DFT results

CaCu5-type YCo5, -1.5% biaxial strain parallel to (0001), zero out-of-plane strain
functional: vdW-DF-C09
net spin moment: 1.0 μB/atom
observed: unstrained YCo5 (CaCu5 type, P6/mmm): saturation moment per atom 1.37 μB (1.4 K)

Tl2Ga2SeTe3 (Fmm2), -1% isotropic strain within the (100) plane
functional: GGA-PBEsol
unit-cell parameter a: 6.692 angstrom
cell length b: 11.49 angstrom
unit cell dimension c: 11.64 angstrom
crystallographic density Dx: 7.493 g/cm^3
mean nearest-neighbour distance: 2.753 angstrom
min. Se–1NN distance: 2.458 angstrom